Calculations on triclinic InGaAl₂S₅O (space group #1) ((001) biaxial strain, ε = +3%) with DFT-r2SCAN yield a conduction-band effective mass of 0.22 mₑ.
Calculations on tetragonal intermetallic Fe₂CoNi (space group #123) ((100) biaxial strain, ε = -1%) with DFT-PBEsol yield a net magnetic moment μ of 1.92 μ_B/atom.
With DFT-r2SCAN, we obtain for monoclinic ordered Ta₀.₄Nb₀.₆C (space group #12) (lattice fixed to that of Ta₂Nb₃N₅) a near-Fermi-level density of states (DOS, window half-width ≈ 0.2 eV) of 0.313 states/eV per atom.
Calculations on trigonal In₃AlNAs₃ (space group #156) with PET-MAD-S 1.6 (machine-learned potential) (remark: without LO-TO splitting) yield a top zone-centre optical mode of 706 1/cm.